[r²SCAN+rVV10] ruthenocene on a clean tungsten (110) surface, molecularly adsorbed at 0.88 per nm² (remark: this method missed its lab check; partly dissociated, with a bond stretched by over 18%): adsorption energy (negative if bound) = -3.02 eV
[rev-vdW-DF2] MoCl4(ads) on O-precovered Mo(110) with an O areal density of 6.2 × 10^14 cm⁻², cell cross-section 1.12 nm^2 (remark: this method missed its lab check on clean surfaces; the layer rearranges into a higher form than its reference, and a lower one may exist; it may split as it lands): adsorption energy (negative if bound) = -4.70 eV
[RPBE-D3//r²SCAN+rVV10] CF3COOH on β-Si3N4(0001) (6.0 F/nm², 6.0 NH/nm²), molecularly adsorbed at 0.67 per nm² (remark: not checked against measurements): adsorption energy (negative if bound) = -0.48 eV
[rev-vdW-DF2//r²SCAN+rVV10] CH3 adsorbed on α-cristobalite SiO2(101) with 4.9 single silanols per nm², coverage 0.61 per nm², intact (remark: the same calculation in r2SCAN+rVV10 missed its lab check): adsorption energy (negative if bound) = -0.22 eV
[RPBE//rev-vdW-DF2] AlH2(N(CH3)2) adsorbed on Al/Ni-terminated NiAl(110) (remark: the same calculation in rev-vdW-DF2 missed its lab check): adsorption energy (negative if bound) = -1.38 eV, formation energy (against Al(s), CH4(g), NH3(g) and H2(g)) = 1.39 eV
[r²SCAN+rVV10] HCOOH adsorbed on a freestanding MoS2 monolayer with one S vacancy per 16 top-layer S sites, molecularly adsorbed at 0.72 per nm² (remark: not checked against measurements): adsorption energy (negative if bound) = -0.34 eV
[RPBE-D3//r²SCAN+rVV10] trimethyl(pyrrolidino)silane adsorbed on Si(100)-(2×1), with one OH and one H on each dimer, and every OH on the same side of the row, molecularly adsorbed at 0.85 per nm² (remark: not checked against measurements): adsorption energy (negative if bound) = -0.82 eV
[rev-vdW-DF2] HCHO on the Si-terminated IrSi(011) surface (axes b < a < c) (remark: this method missed its lab check): adsorption energy (negative if bound) = -1.84 eV, formation energy (against CH4(g), H2O(g) and H2(g)) = 0.50 eV
[rev-vdW-DF2//r²SCAN+rVV10] SiMe3(NMe2) adsorbed on GaN(0001), with OH on three in four of the top Ga atoms and H2O on the rest, coverage 0.95 per nm², intact (remark: not checked against measurements; the slab has an unscreened polarization field; the surface is metastable, as it has a lower form; at best metastable, as a reacted form is lower in r2SCAN+rVV10): adsorption energy (negative if bound) = -0.57 eV
[r²SCAN+rVV10] atomic Cl on the hydroxylated (-111) face of monoclinic ZrO2, 4.5 bridging OH per nm², adsorbate surface density 0.75 × 10¹⁸ m⁻² (remark: not checked against measurements): adsorption energy (negative if bound) = -1.59 eV, adsorption energy (against half a free Cl2 molecule) = -0.28 eV
[r²SCAN+rVV10//rev-vdW-DF2] Cu(hfac)(cod) adsorbed on Cu(111), cod: 1,5-cyclooctadiene, hfac: hexafluoroacetylacetonate (remark: the same calculation in rev-vdW-DF2 missed its lab check; some starts fell apart, so it may be short-lived): adsorption energy (negative if bound) = -1.44 eV, formation energy (against Cu(s), CH4(g), H2O(g), HF(g) and H2(g)) = 18.29 eV
[RPBE//rev-vdW-DF2] Co(iPr-amd)2 adsorbed on Co(0001), iPr-amd: N,N'-diisopropylacetamidinate (remark: the same calculation in rev-vdW-DF2 missed its lab check; may be bound too weakly, as this method favours another spin): adsorption energy (negative if bound) = 1.28 eV, formation energy (against Co(s), CH4(g), NH3(g) and H2(g)) = 19.72 eV
[optB88-vdW//rev-vdW-DF2] Hacac adsorbed on Ni/Si-terminated NiSi(111), Hacac: acetylacetone (enol) (remark: the same calculation in rev-vdW-DF2 missed its lab check): adsorption energy (negative if bound) = -1.74 eV, formation energy (against CH4(g), H2O(g) and H2(g)) = 3.49 eV
[optB88-vdW//rev-vdW-DF2] SiI3OC(CH3)(CHC(CH3)(O)) adsorbate on the Si-terminated PtSi(011) slab (bulk lattice constants b < a < c) (remark: the same calculation in rev-vdW-DF2 missed its lab check; a lower, chelated state may have been missed): adsorption energy (negative if bound) = -2.94 eV, formation energy (against CH4(g), H2O(g), SiH4(g), HI(g) and H2(g)) = -0.25 eV
[rev-vdW-DF2//r²SCAN+rVV10] Si0.5Ge0.5(100)-(2×1) with H-capped dimers (one H per dimer atom) and adsorbed HfBr4, molecularly adsorbed at 0.82 per nm² (remark: not checked against measurements; one random arrangement of the alloy): adsorption energy (negative if bound) = -0.47 eV
[rev-vdW-DF2] atomic Cl adsorbed on bare TiN(111), ending in Ti, adsorbate surface density 1.08 × 10¹⁸ m⁻² (remark: the same calculation in r2SCAN+rVV10 missed its lab check): adsorption energy (negative if bound) = -5.36 eV, adsorption energy (against half a free Cl2 molecule) = -3.94 eV